Simulation summary

With MGGAC, we obtain for AuBO2 in C2/c an orientationally averaged effective hole mass (harmonic average) of 1.935 m_e.

With r²SCAN, we obtain for tetragonal AgBSe2 in I-42d (remark: doubtful) an orientationally averaged effective hole mass (harmonic average) of 0.382 m_e.